First-principles data

- As$_{2}$Se$_{3}$ [C2/m], copper interstitial ($\mathrm{Cu_{i}}$), in the growth that favours it most, with chemical potentials relative to the elements of -0.25 eV for Cu: r²SCAN+rVV10 with HSE06 band edges (remark: a lower state may be missing; not checked against measurements) charge-state +3 formation energy (E$_{F}$ at the VB maximum) 0.39 eV, charge-state +1 formation energy (E$_{F}$ at the VB maximum) 0.09 eV, charge-state 0 formation energy (E$_{F}$ at the VB maximum) 1.09 eV, charge-state -1 formation energy (E$_{F}$ at the VB maximum) 1.65 eV, defect formation enthalpy with the Fermi energy at midgap 0.62 eV
- alpha-GeTe, bismuth on the tellurium site ($\mathrm{Bi_{Te}}$), in the growth that favours it most, with chemical potentials relative to the elements of -0.68 eV for Bi and -0.08 eV for Te: r²SCAN+rVV10 with HSE06 band edges (remark: not checked against measurements) charge-state -1 formation energy (E$_{F}$ at the VB maximum) 1.61 eV, defect formation enthalpy with the Fermi energy at midgap 1.25 eV
- InAs, vanadium on the indium site, in the growth that favours it most, with chemical potentials relative to the elements of -1.36 eV for V and -0.72 eV for In: r²SCAN+rVV10 with HSE06 band edges (remark: not checked against measurements) charge-state +2 formation energy (E$_{F}$ at the VB maximum) 1.82 eV, charge-state 0 formation energy (E$_{F}$ at the VB maximum) 1.24 eV, charge-state -1 formation energy (E$_{F}$ at the VB maximum) 2.31 eV, defect formation enthalpy with the Fermi energy at midgap 1.24 eV
- 2H-WSe$_{2}$, cerium on the tungsten site ($\mathrm{Ce_{W}}$), with chemical potentials relative to the elements of 0 eV for Ce and 0 eV for W: r²SCAN+rVV10 with HSE06 band edges (remark: not checked against measurements) charge-state 0 formation energy (E$_{F}$ at the VB maximum) 0.01 eV, charge-state -1 formation energy (E$_{F}$ at the VB maximum) 0.30 eV, charge-state -2 formation energy (E$_{F}$ at the VB maximum) 1.07 eV, defect formation enthalpy with the Fermi energy at midgap -0.45 eV